With PBE, we obtain for a sheet of SnMgO2 (-1% biaxial strain in its plane) (remark: doubtful) a mh* (harmonic average over directions) of 1.542 m₀.